Calculations on the initial uptake of (cyclopentadienyl)tris(dimethylamido)hafnium after the inhibitor pyridine (100 Pa; a full layer wherever it stays) on bare Cu(111) surface relative to amorphous SiO2 with 4.1 OH nm⁻² (gas-phase precursor at a pressure of 10 Pa) with transition-state theory on rev-vdW-DF2//r²SCAN+rVV10 (no better than guessing on published processes) (remark: this method missed its lab check on sticking probabilities; first steps on ideal surfaces, not a film's selectivity; one patch of a glass that a learned potential made; the slab has a lower form; this approach missed its lab check on selectivity; uptake on Cu(111) is rough) yield a log10 of the uptake selectivity for Cu(111) over SiO2 (ratio of rates) at 150 °C of -1.6, a log10 of the uptake selectivity for Cu(111) over SiO2 (ratio of rates) at 250 °C of -2.5 and a log10 of the uptake selectivity for Cu(111) over SiO2 (ratio of rates) at 350 °C of -3.1.